First-principles data

AgCuGa2Se2Te2 (space group C2), Zn substituting for Ga (site 1 of 2), 25% Zn / DFT-r2SCAN / cell length a: 8.212 Å / cell parameter along the b axis: 11.89 Å / c lattice constant: 5.860 Å / average bond length at the dopant site (4 nearest neighbors): 2.539 Å / volume change per atom: -0.798 %
ordered Zr0.5Ti0.5PdCuIn (space group #115) / DFT-r2SCAN / cell length a: 4.514 Å / c lattice constant: 6.446 Å
Zr3InN2 (space group #194), point defect O_N, 1 in 12 / DFT-r2SCAN / cell length a: 3.251 Å / c lattice constant: 20.45 Å / average bond length at the dopant site (6 nearest neighbors): 2.344 Å / volume change per atom: -0.070 %
vanadium aluminium carbide MAX phase (space group #194), point defect Ti_V, 1 in 16 / DFT-r2SCAN / cell length a: 2.890 Å / c lattice constant: 13.17 Å / average bond length at the dopant site (3 nearest neighbors): 2.072 Å / volume change per atom: 0.892 %
Zr4CuC2 (space group Cmcm) / DFT-r2SCAN / cell length a: 3.384 Å / cell parameter along the b axis: 11.21 Å / c lattice constant: 11.87 Å
Ni2B (dinickel boride) (space group #140), point defect Al_B, 25% Al / DFT-r2SCAN / cell length a: 5.069 Å / c lattice constant: 4.353 Å / average bond length at the dopant site (10 nearest neighbors): 2.270 Å / volume change per atom: 9.334 %
Ta2Si (ditantalum silicide) (space group #140), point defect In_Si, 25% In / DFT-r2SCAN / cell length a: 6.256 Å / c lattice constant: 5.160 Å / average bond length at the dopant site (10 nearest neighbors): 2.743 Å / volume change per atom: 5.102 %
ordered Sn0.2Si0.3Ge0.5 (space group #8), point defect B_Si (site 1 of 3), 1 in 9 / DFT-r2SCAN / cell length a: 13.47 Å / cell parameter along the b axis: 4.002 Å / c lattice constant: 9.900 Å / average bond length at the dopant site (4 nearest neighbors): 2.140 Å / volume change per atom: -2.841 %
Zn3AsBr2I (space group Pm) / DFT-r2SCAN / cell length a: 6.703 Å / cell parameter along the b axis: 4.157 Å / c lattice constant: 7.341 Å
ZrTeSe4 (space group C2/m) / HSE06+D3 / cell length a: 14.19 Å / cell parameter along the b axis: 3.838 Å / c lattice constant: 6.781 Å / crystallographic density Dx: 5.460 g/cm³ / average nearest-neighbor distance ⟨dNN⟩: 2.707 Å / interaxial angle β in the conventional cell: 118.2 deg
Ni2C (space group I4/mcm) / DFT-r2SCAN / cell length a: 4.701 Å / c lattice constant: 4.698 Å / crystallographic density Dx: 8.277 g/cm³ / average nearest-neighbor distance ⟨dNN⟩: 2.069 Å / average distance between C and its 10 nearest neighbours: 2.125 Å
B20 nickel monosilicide, point defect Pd_Si, 1 in 16 / DFT-r2SCAN / cell length a: 4.474 Å / average bond length at the dopant site (7 nearest neighbors): 2.595 Å / volume change per atom: 0.638 %
CsAuCdTe2 (space group #12) / DFT-PBEsol / cell length a: 6.858 Å / cell parameter along the b axis: 14.69 Å / c lattice constant: 7.007 Å
ZrSi2 (zirconium disilicide) (space group #15), point defect Zn_Si (next to 2 Si and 6 Zr), 1 in 20 / DFT-r2SCAN / cell length a: 3.693 Å / cell parameter along the b axis: 14.82 Å / c lattice constant: 3.681 Å / average bond length at the dopant site (8 nearest neighbors): 2.737 Å / volume change per atom: 0.196 %
Ba2RuIrGa6 (space group #225), point defect Sn_Ga, 1 in 24 / DFT-PBEsol / cell length a: 9.622 Å / average bond length at the dopant site (2 nearest neighbors): 2.672 Å / volume change per atom: 0.265 %
PdAu2In (space group #123), point defect Pt_Au, 1 in 16 / DFT-r2SCAN / cell length a: 4.064 Å / c lattice constant: 4.206 Å / average bond length at the dopant site (12 nearest neighbors): 2.886 Å / volume change per atom: -0.523 %